First-principles data

Compound & System & Functional & Remark & Result \\
\hline
bare m-HfO$_{2}$($\bar{1}$11) surface & N atom (bonded to H and 2 C, and to Hf of the surface) of intact adsorbed HNMe2, adsorbate coverage of 0.76 per nm² & r2SCAN+rVV10 & - & N-H bond distance 1.02 Å; N-C bond distance 1.47 Å; bond length between adsorbate N and surface Hf 2.37 Å; height relative to the topmost heavy atom of the surface before adsorption 1.2 Å \\
Si$_{3}$N$_{4}$(0001) (β phase, NH$_{2}$: 6.0 nm⁻², NH: 6.0 nm⁻²) & surface N atom (bonded to H and Si, and to Si of the adsorbate; donating an H bond to N; level with the adsorbate-free surface's top heavy atom) beside the adsorbed product of the step N-SiH(NMe2)2* + N2H4 → N-SiH(NMe2)(NHNH2)* + HNMe2 (earlier: SiH(NMe2)3 binds at N-H and loses NMe2 as HNMe2), adsorbate coverage of 0.67 per nm² & r2SCAN+rVV10 & the product may have lower forms & N-H bond distance 1.02 Å; N-Si bond distance 1.72 Å; surface–adsorbate N–Si bond length 1.70 Å; H···N hydrogen-bond length (as donor) 2.00 Å \\